First-principles data

Task: estimate the r²SCAN+D3(BJ) result for PtSnTe6Zr in Cm, #8.
Answer: average of the 3 shortest interatomic distances from the Te site 2.856 Å

Q: What does r²SCAN+rVV10 give for HfPtTe6Zr in Cm, #8?
A: The average of the 3 shortest interatomic distances from the Te site is 2.841 Å.

Q: What does DFT-r2SCAN give for CsKLi2Te4Zr in P2, #3?
A: The average of the 3 shortest interatomic distances from the Te site is 2.804 Å.